Computed values

Task: estimate the r²SCAN+rVV10 result for a Hf atom (bonded to 4 F, and to 2 O of the surface) of intact adsorbed HfF4 on Mo(110)-(2×1) with 0.5 ML of O in threefold hollow sites (coverage = 0.89/nm2).
Answer: smallest bonded Hf–F distance 1.89 Å, maximum Hf–F bond length 2.04 Å, shortest Hf–O_surf bond distance 2.24 Å, distance from Hf to the farthest surface O atom bonded to it 2.27 Å and vertical offset Δz from the highest non-H atom of the pre-adsorption surface 1.8 Å

Q: What does r²SCAN+rVV10 give for a surface Hf atom (bonded to 4 F and O, and to 2 N of the adsorbate; 0.1 Å below the adsorbate-free surface's top heavy atom) beside intact adsorbed SiMe2(NMe2)2 on fluorinated monoclinic HfO2(-111), with 18.3 F per nm² (coverage 0.76 per nm²) (remark: the surface is metastable, as it has a lower form; a bond of the surface opens)?
A: The smallest bonded Hf–F distance is 1.91 Å, the maximum Hf–F bond length is 2.14 Å, the r(Hf-O) is 2.07 Å, the closest Hf–N contact distance to the adsorbate is 2.34 Å and the largest Hf(surface)–N(adsorbate) bond distance is 2.46 Å.